Calculated properties

With r2SCAN+rVV10, we obtain for the reaction Ru(tmm)(CO)3 → Ru(tmm)(CO)2* + CO* (Ru(tmm)(CO)3 = tricarbonyl(trimethylenemethane)ruthenium) at a full inhibitor layer of iodoethane (bound by EtI → C2H4* + I* + ½ H2; 2.5 per nm²) on Ru (0001), bare (1.57 nm² cell) (remark: not checked against measurements; the inhibitors move aside, over an unknown barrier) an energy change of reaction from isolated reactants to adsorbed products of -1.34 eV. Calculations on the reaction Ti(NH2)CpCl* → TiCpCl* + NH2* on N/Ti-terminated TiN(100) with rev-vdW-DF2 (remark: this method puts whole depositions too far uphill) yield a reaction energy relative to isolated adsorbed species, without coadsorbate interactions of 1.18 eV. With rev-vdW-DF2, we obtain for the reaction CH3Cl* → CH3* + Cl* on Al-terminated γ-TiAl(110) (remark: not checked against measurements) a reaction energy relative to isolated adsorbed species, without coadsorbate interactions of -1.26 eV. With rev-vdW-DF2//r2SCAN+rVV10, we obtain for the reaction N-H* + SiH(NMe2)3 → N-Si(NMe2)3* + H2 (SiH(NMe2)3 = tris(dimethylamino)silane) on a-Si3N4 with 4.3 NH2/nm² and 4.3 NH/nm² (1.16 nm² cell) (remark: not checked against measurements; its edge-sharing tetrahedra may be unusually reactive; one patch of a glass that a learned potential made; the slab has a lower form) an energy change of reaction from isolated reactants to adsorbed products of -1.00 eV and a ΔE, separated reactants → separated products of -1.03 eV. With r2SCAN+rVV10, we obtain for the reaction SiH2(g) → SiH2* (addition to dangling bonds; the Si atom bridges the two sites) at two neighbouring top atoms (bare Si and bare Si) on 4H-SiC(0001) that is otherwise covered with H (0.98 nm² cell) (remark: not checked against measurements; a structure isn't fully relaxed; its electronic state is in doubt) a ΔE_rxn from the separated reactants to the product of -4.29 eV. Calculations on loss of a C atom from CCN* to the Al/Ir-terminated IrAl(110) surface, leaving CN* + C* with r2SCAN+rVV10//rev-vdW-DF2 (remark: not checked against measurements) yield a reaction energy relative to isolated adsorbed species, without coadsorbate interactions of -0.20 eV. Calculations on C6H6* → cyclo[CCHCHCHCHCH]* + H* on the Rh(111) surface with RPBE//rev-vdW-DF2 (remark: not checked against measurements) yield a reaction energy relative to isolated adsorbed species, without coadsorbate interactions of 0.70 eV. With r2SCAN+rVV10, we obtain for the reaction [C5H7O2]* + Mo(PhEt)2 → [C5H7O2]Mo(PhEt)* + PhEt (Mo(PhEt)2 = bis(ethylbenzene)molybdenum) at a full inhibitor layer of acetylacetone (enol) (bound by Hacac + OH* → C5H7O2* + H2O; 3.6 per nm²) on amorphous Al2O3 surface bearing 7.2 OH groups per nm² (1.11 nm² cell) (remark: not checked against measurements; one patch of a glass that a learned potential made; the slab has a lower form) a ΔE, separated reactants → separated products of 1.40 eV.